Simulation summary

formula  space group  system  theory  remark  result
SrO2  I4/mmm  holes  HSE06 + spin-orbit coupling  -  thermoelectric power at 600 K and a carrier density of 1e+18 cm⁻³ 804 μV K⁻¹; thermoelectric power at 600 K and a carrier density of 1e+19 cm⁻³ 606 μV K⁻¹; thermoelectric power at 600 K and a carrier density of 1e+20 cm⁻³ 409 μV K⁻¹; thermoelectric power at 600 K and a carrier density of 1e+21 cm⁻³ 221 μV K⁻¹
K3Sb2(NO3)2F7  C2/m  electrons  r2SCAN + spin-orbit coupling  -  thermoelectric power at 600 K and a carrier density of 1e+18 cm⁻³ -729 μV K⁻¹; thermoelectric power at 600 K and a carrier density of 1e+19 cm⁻³ -530 μV K⁻¹; thermoelectric power at 600 K and a carrier density of 1e+20 cm⁻³ -331 μV K⁻¹; thermoelectric power at 600 K and a carrier density of 1e+21 cm⁻³ -119 μV K⁻¹
indium gallium zinc oxide  Cmcm, orthorhombic  CB electrons  HSE06 + spin-orbit coupling  -  thermoelectric power at 600 K and a carrier density of 1e+18 cm⁻³ -402 μV K⁻¹; thermoelectric power at 600 K and a carrier density of 1e+19 cm⁻³ -212 μV K⁻¹; thermoelectric power at 600 K and a carrier density of 1e+20 cm⁻³ -69 μV K⁻¹
TeO3  R-3c  holes  HSE06 + spin-orbit coupling  -  thermoelectric power at 600 K and a carrier density of 1e+18 cm⁻³ 822 μV K⁻¹; thermoelectric power at 600 K and a carrier density of 1e+19 cm⁻³ 624 μV K⁻¹; thermoelectric power at 600 K and a carrier density of 1e+20 cm⁻³ 426 μV K⁻¹; thermoelectric power at 600 K and a carrier density of 1e+21 cm⁻³ 229 μV K⁻¹
Zr2TiNi4Sb4  I-42m, tetragonal  CB electrons  HSE06 + spin-orbit coupling  -  thermoelectric power at 600 K and a carrier density of 1e+18 cm⁻³ -594 μV K⁻¹; thermoelectric power at 600 K and a carrier density of 1e+19 cm⁻³ -432 μV K⁻¹; thermoelectric power at 600 K and a carrier density of 1e+20 cm⁻³ -243 μV K⁻¹; thermoelectric power at 600 K and a carrier density of 1e+21 cm⁻³ -98 μV K⁻¹
CaBi2SnO6  R3, rhombohedral  positive charge carriers (holes)  HSE06 + spin-orbit coupling  The holes are so heavy that they may hop rather than move in bands, which the calculation assumes  thermoelectric power at 600 K and a carrier density of 1e+18 cm⁻³ 826 μV K⁻¹; thermoelectric power at 600 K and a carrier density of 1e+19 cm⁻³ 628 μV K⁻¹; thermoelectric power at 600 K and a carrier density of 1e+20 cm⁻³ 429 μV K⁻¹; thermoelectric power at 600 K and a carrier density of 1e+21 cm⁻³ 228 μV K⁻¹
SrGaGeH  P3m1  electrons  r2SCAN + spin-orbit coupling  The undoped crystal's own electrons and holes change the coefficient by 10 μV/K or more up to 10¹⁸ per cm³ at 900 K, and the second set's often at heavier doping and lower temperature too. Those values hang on the gap, and on giving electrons and holes the same relaxation time. r2SCAN usually makes a gap too narrow. HSE06 gives these bands a gap of 0.97 eV  thermoelectric power at 600 K and a carrier density of 1e+18 cm⁻³ -592 μV K⁻¹; thermoelectric power at 600 K and a carrier density of 1e+19 cm⁻³ -395 μV K⁻¹; thermoelectric power at 600 K and a carrier density of 1e+20 cm⁻³ -204 μV K⁻¹; thermoelectric power at 600 K and a carrier density of 1e+21 cm⁻³ -67 μV K⁻¹
SrSi2O5  Cmce, orthorhombic  CB electrons  HSE06 + spin-orbit coupling  -  thermoelectric power at 600 K and a carrier density of 1e+18 cm⁻³ -480 μV K⁻¹; thermoelectric power at 600 K and a carrier density of 1e+19 cm⁻³ -285 μV K⁻¹; thermoelectric power at 600 K and a carrier density of 1e+20 cm⁻³ -115 μV K⁻¹
Na2HPO3  P21/c  holes  r2SCAN + spin-orbit coupling  The holes are so heavy that they may hop rather than move in bands, which the calculation assumes  thermoelectric power at 600 K and a carrier density of 1e+18 cm⁻³ 830 μV K⁻¹; thermoelectric power at 600 K and a carrier density of 1e+19 cm⁻³ 632 μV K⁻¹; thermoelectric power at 600 K and a carrier density of 1e+20 cm⁻³ 434 μV K⁻¹; thermoelectric power at 600 K and a carrier density of 1e+21 cm⁻³ 237 μV K⁻¹
Hf2ZrGeO8  I-42m, tetragonal  CB electrons  HSE06 + spin-orbit coupling  -  thermoelectric power at 600 K and a carrier density of 1e+18 cm⁻³ -793 μV K⁻¹; thermoelectric power at 600 K and a carrier density of 1e+19 cm⁻³ -595 μV K⁻¹; thermoelectric power at 600 K and a carrier density of 1e+20 cm⁻³ -397 μV K⁻¹; thermoelectric power at 600 K and a carrier density of 1e+21 cm⁻³ -202 μV K⁻¹
Ba(BF4)F  Pmn21, orthorhombic  CB electrons  r2SCAN + spin-orbit coupling  -  thermoelectric power at 600 K and a carrier density of 1e+18 cm⁻³ -519 μV K⁻¹; thermoelectric power at 600 K and a carrier density of 1e+19 cm⁻³ -323 μV K⁻¹; thermoelectric power at 600 K and a carrier density of 1e+20 cm⁻³ -145 μV K⁻¹; thermoelectric power at 600 K and a carrier density of 1e+21 cm⁻³ -67 μV K⁻¹
Al2Si4O10(O2)  P-1, triclinic  positive charge carriers (holes)  HSE06 + spin-orbit coupling  The holes are so heavy that they may hop rather than move in bands, which the calculation assumes  thermoelectric power at 600 K and a carrier density of 1e+18 cm⁻³ 784 μV K⁻¹; thermoelectric power at 600 K and a carrier density of 1e+19 cm⁻³ 585 μV K⁻¹; thermoelectric power at 600 K and a carrier density of 1e+20 cm⁻³ 386 μV K⁻¹; thermoelectric power at 600 K and a carrier density of 1e+21 cm⁻³ 178 μV K⁻¹
Be2(BO3)(OH)·H2O  P1  holes  HSE06 + spin-orbit coupling  -  thermoelectric power at 600 K and a carrier density of 1e+18 cm⁻³ 827 μV K⁻¹; thermoelectric power at 600 K and a carrier density of 1e+19 cm⁻³ 629 μV K⁻¹; thermoelectric power at 600 K and a carrier density of 1e+20 cm⁻³ 431 μV K⁻¹; thermoelectric power at 600 K and a carrier density of 1e+21 cm⁻³ 235 μV K⁻¹
palladium diselenide  C2/c, monoclinic  positive charge carriers (holes)  HSE06 + spin-orbit coupling  -  thermoelectric power at 600 K and a carrier density of 1e+18 cm⁻³ 583 μV K⁻¹; thermoelectric power at 600 K and a carrier density of 1e+19 cm⁻³ 532 μV K⁻¹; thermoelectric power at 600 K and a carrier density of 1e+20 cm⁻³ 337 μV K⁻¹; thermoelectric power at 600 K and a carrier density of 1e+21 cm⁻³ 152 μV K⁻¹
Zr2NiRuBi2  I-42d  electrons  r2SCAN + spin-orbit coupling  The undoped crystal's own electrons and holes change the coefficient by 10 μV/K or more up to 10¹⁸ per cm³ at 600 K and up to 10¹⁹ at 900 K, and the second set's often at heavier doping and lower temperature too. Those values hang on the gap, and on giving electrons and holes the same relaxation time. HSE06 gives these bands a gap of 0.67 eV  thermoelectric power at 600 K and a carrier density of 1e+18 cm⁻³ -414 μV K⁻¹; thermoelectric power at 600 K and a carrier density of 1e+19 cm⁻³ -407 μV K⁻¹; thermoelectric power at 600 K and a carrier density of 1e+20 cm⁻³ -220 μV K⁻¹; thermoelectric power at 600 K and a carrier density of 1e+21 cm⁻³ -74 μV K⁻¹
BaZnS2  Pnma, orthorhombic  CB electrons  r2SCAN + spin-orbit coupling  -  thermoelectric power at 600 K and a carrier density of 1e+18 cm⁻³ -495 μV K⁻¹; thermoelectric power at 600 K and a carrier density of 1e+19 cm⁻³ -300 μV K⁻¹; thermoelectric power at 600 K and a carrier density of 1e+20 cm⁻³ -129 μV K⁻¹
MgZn2P2  P-3m1  electrons  r2SCAN + spin-orbit coupling  The undoped crystal's own electrons and holes change the coefficient by 10 μV/K or more up to 10¹⁸ per cm³ at 900 K, and the second set's often at heavier doping and lower temperature too. Those values hang on the gap, and on giving electrons and holes the same relaxation time. r2SCAN usually makes a gap too narrow. HSE06 gives these bands a gap of 1.22 eV  thermoelectric power at 600 K and a carrier density of 1e+18 cm⁻³ -580 μV K⁻¹; thermoelectric power at 600 K and a carrier density of 1e+19 cm⁻³ -384 μV K⁻¹; thermoelectric power at 600 K and a carrier density of 1e+20 cm⁻³ -202 μV K⁻¹; thermoelectric power at 600 K and a carrier density of 1e+21 cm⁻³ -76 μV K⁻¹
La3YS6  R-3  holes  r2SCAN + spin-orbit coupling  -  thermoelectric power at 600 K and a carrier density of 1e+18 cm⁻³ 731 μV K⁻¹; thermoelectric power at 600 K and a carrier density of 1e+19 cm⁻³ 533 μV K⁻¹; thermoelectric power at 600 K and a carrier density of 1e+20 cm⁻³ 337 μV K⁻¹; thermoelectric power at 600 K and a carrier density of 1e+21 cm⁻³ 154 μV K⁻¹
RbSc(SO4)2  P-3m1  holes  HSE06 + spin-orbit coupling  -  thermoelectric power at 600 K and a carrier density of 1e+18 cm⁻³ 834 μV K⁻¹; thermoelectric power at 600 K and a carrier density of 1e+19 cm⁻³ 636 μV K⁻¹; thermoelectric power at 600 K and a carrier density of 1e+20 cm⁻³ 438 μV K⁻¹; thermoelectric power at 600 K and a carrier density of 1e+21 cm⁻³ 238 μV K⁻¹
magnesium dimolybdate  P21, monoclinic  CB electrons  r2SCAN + spin-orbit coupling  The electrons are so heavy that they may hop rather than move in bands, which the calculation assumes  thermoelectric power at 600 K and a carrier density of 1e+18 cm⁻³ -785 μV K⁻¹; thermoelectric power at 600 K and a carrier density of 1e+19 cm⁻³ -587 μV K⁻¹; thermoelectric power at 600 K and a carrier density of 1e+20 cm⁻³ -388 μV K⁻¹; thermoelectric power at 600 K and a carrier density of 1e+21 cm⁻³ -192 μV K⁻¹
Mg3ZnO4  Pm-3m, cubic  positive charge carriers (holes)  HSE06 + spin-orbit coupling  -  thermoelectric power at 600 K and a carrier density of 1e+18 cm⁻³ 744 μV K⁻¹; thermoelectric power at 600 K and a carrier density of 1e+19 cm⁻³ 546 μV K⁻¹; thermoelectric power at 600 K and a carrier density of 1e+20 cm⁻³ 347 μV K⁻¹; thermoelectric power at 600 K and a carrier density of 1e+21 cm⁻³ 150 μV K⁻¹
ZrPtGe  Pnma, orthorhombic  CB electrons  HSE06 + spin-orbit coupling  -  thermoelectric power at 600 K and a carrier density of 1e+18 cm⁻³ -25 μV K⁻¹; thermoelectric power at 600 K and a carrier density of 1e+19 cm⁻³ -27 μV K⁻¹; thermoelectric power at 600 K and a carrier density of 1e+20 cm⁻³ -40 μV K⁻¹; thermoelectric power at 600 K and a carrier density of 1e+21 cm⁻³ -43 μV K⁻¹
Hf2N2S  P-3m1, trigonal  positive charge carriers (holes)  r2SCAN + spin-orbit coupling  -  thermoelectric power at 600 K and a carrier density of 1e+18 cm⁻³ 495 μV K⁻¹; thermoelectric power at 600 K and a carrier density of 1e+19 cm⁻³ 300 μV K⁻¹; thermoelectric power at 600 K and a carrier density of 1e+20 cm⁻³ 132 μV K⁻¹; thermoelectric power at 600 K and a carrier density of 1e+21 cm⁻³ 50 μV K⁻¹
ZnSiSb2  I-42d, tetragonal  positive charge carriers (holes)  r2SCAN + spin-orbit coupling  The undoped crystal's own electrons and holes change the coefficient by 10 μV/K or more up to 10¹⁹ per cm³ at 900 K, and the second set's often at heavier doping and lower temperature too. Those values hang on the gap, and on giving electrons and holes the same relaxation time. r2SCAN usually makes a gap too narrow. HSE06 gives these bands a gap of 1.02 eV  thermoelectric power at 600 K and a carrier density of 1e+18 cm⁻³ 480 μV K⁻¹; thermoelectric power at 600 K and a carrier density of 1e+19 cm⁻³ 293 μV K⁻¹; thermoelectric power at 600 K and a carrier density of 1e+20 cm⁻³ 134 μV K⁻¹